{"formula": "SiH3OH adsorbate on Mo(111)", "xc": "optB88-vdW//rev-vdW-DF2", "remark": "the same calculation in rev-vdW-DF2 missed its lab check on binding energies", "ΔG of adsorption at 200 °C and a pressure of 10 Pa, harmonic adsorbate model [eV]": -0.57, "ΔG of adsorption at 300 °C and a pressure of 10 Pa, harmonic adsorbate model [eV]": -0.31, "ΔG of adsorption at 400 °C and a pressure of 10 Pa, harmonic adsorbate model [eV]": -0.06}